We ran DFT-PBEsol on ScZnInO4 (R3m, no. 160) and found that its wavenumber of the lowest-lying optical phonon at the Brillouin zone centre (negative if imaginary) is 79.12 1/cm, its relative permittivity ε_r (electronic contribution, averaged over directions) is 4.652 and its zero-frequency electronic refractive index (directional average) is 2.157. When Sc6AlN7 (C2/m, no. 12) is calculated with DFT-PBEsol, the wavenumber of the lowest-lying optical phonon at the Brillouin zone centre (negative if imaginary) is 179.9 1/cm. We ran DFT-r2SCAN on Cd3ZnSe2Te2 (P3m1) (-4.5% uniaxial strain along [0001]) and found that its wavenumber of the lowest-lying optical phonon at the Brillouin zone centre (negative if imaginary) is 20.43 1/cm. We ran DFT-PBEsol on HfZr (P-6m2, no. 187) (+1% biaxial strain in the (0001) plane) and found that its wavenumber of the lowest-lying optical phonon at the Brillouin zone centre (negative if imaginary) is 83.25 1/cm. We ran PET-OMat-S (machine-learned potential) on a freestanding sheet of PbF4 and found that its wavenumber of the lowest-lying optical phonon at the Brillouin zone centre (negative if imaginary) is 86.05 1/cm. When Al3As2Sb (I-4m2, no. 119) is calculated with DFT-PBEsol, the wavenumber of the lowest-lying optical phonon at the Brillouin zone centre (negative if imaginary) is 67.28 1/cm. When YCoGa5 (P4/mmm, no. 123) (at 6 GPa) is calculated with DFT-r2SCAN, the wavenumber of the lowest-lying optical phonon at the Brillouin zone centre (negative if imaginary) is 93.92 1/cm. We ran DFT-PBEsol on CuS (P4_2/mmc, no. 131) and found that its wavenumber of the lowest-lying optical phonon at the Brillouin zone centre (negative if imaginary) is 128.3 1/cm. We ran DFT-PBEsol on TiTaC2 (Pmmn, no. 59) and found that its wavenumber of the lowest-lying optical phonon at the Brillouin zone centre (negative if imaginary) is 132.0 1/cm. We ran DFT (LDA) on BC8 Si (-1% biaxial strain in the (001) plane) and found that its wavenumber of the lowest-lying optical phonon at the Brillouin zone centre (negative if imaginary) is 140.1 1/cm. When HfTe2 (P-3m1, no. 164) (-1.5% uniaxial strain along [1-100]) is calculated with optB88-vdW, the wavenumber of the lowest-lying optical phonon at the Brillouin zone centre (negative if imaginary) is 77.55 1/cm. When CdLiBi (P4/nmm, no. 129) is calculated with rev-vdW-DF2, the wavenumber of the lowest-lying optical phonon at the Brillouin zone centre (negative if imaginary) is 39.38 1/cm. When Ga3AlAs4 (Pmm2, no. 25) (+2% biaxial strain in the (100) plane) is calculated with PET-OMAD-S (machine-learned potential), the wavenumber of the lowest-lying optical phonon at the Brillouin zone centre (negative if imaginary) is 68.34 1/cm. When In2AlAs3 (I-4m2) (-1% uniaxial strain along [110]) is calculated with MACE-MPA-0 (machine-learned potential), the wavenumber of the lowest-lying optical phonon at the Brillouin zone centre (negative if imaginary) is 55.83 1/cm. When SnO (Pmn2_1, no. 31) (-0.5% biaxial strain in the (010) plane) is calculated with PBE+D3(BJ), the wavenumber of the lowest-lying optical phonon at the Brillouin zone centre (negative if imaginary) is 96.02 1/cm, the relative permittivity ε_r (electronic contribution, averaged over directions) is 7.548 and the zero-frequency electronic refractive index (directional average) is 2.747. In the lab, unstrained SnO (P4/nmm) shows a refractive index of 2.78 (at 589 nm). When fluorite-type CoSi2 (+1.6% biaxial strain in the (001) plane, other dimensions held) is calculated with DFT-PBEsol, the wavenumber of the lowest-lying optical phonon at the Brillouin zone centre (negative if imaginary) is 313.9 1/cm. When AsSb3 (Cm, no. 8) is calculated with rVV10, the wavenumber of the lowest-lying optical phonon at the Brillouin zone centre (negative if imaginary) is 33.63 1/cm. We ran SevenNet-0+D3(BJ) (machine-learned potential) on W2S3Se (P-3m1) (-1.2% biaxial strain in the (0001) plane) and found that its wavenumber of the lowest-lying optical phonon at the Brillouin zone centre (negative if imaginary) is 16.41 1/cm. We ran GFN1-xTB (tight binding) on SnSi7 (Amm2) (+1% biaxial strain in the (001) plane) and found that its wavenumber of the lowest-lying optical phonon at the Brillouin zone centre (negative if imaginary) is 47.75 1/cm. We ran CHGNet 0.3.0 (machine-learned potential) on wurtzite HgSe and found that its wavenumber of the lowest-lying optical phonon at the Brillouin zone centre (negative if imaginary) is 21.19 1/cm. When Cs2BrI (P4/mmm, no. 123) is calculated with DFT-PBE, the wavenumber of the lowest-lying optical phonon at the Brillouin zone centre (negative if imaginary) is 29.53 1/cm and the relative permittivity ε_r (electronic contribution, averaged over directions) is 3.087. We ran DFT-PBEsol on Al2AsBi (R3m, no. 160) and found that its wavenumber of the lowest-lying optical phonon at the Brillouin zone centre (negative if imaginary) is 43.69 1/cm. When Y2ScInN4 (I4/mmm, no. 139) (+2% biaxial strain in the (110) plane) is calculated with PET-OMAD-S+D3(BJ) (machine-learned potential), the wavenumber of the lowest-lying optical phonon at the Brillouin zone centre (negative if imaginary) is 85.60 1/cm. When Co4ZnPb (P-6m2) is calculated with PET-OMat-S (machine-learned potential), the wavenumber of the lowest-lying optical phonon at the Brillouin zone centre (negative if imaginary) is -90.91 1/cm.